vapor-phase ligand metathesis of MoO₂I₂ with SiH₂Cl₂ giving MoH(O)₂I and SiHCl₂I by ωB97X-D3(BJ) -> entropy of the singlet transition state relative to the separated reactants at 298 K and 1 bar -177.5 J/(mol K), ZPVE term in the enthalpy barrier for the singlet channel with respect to infinitely separated reactants 1.5 kJ mol⁻¹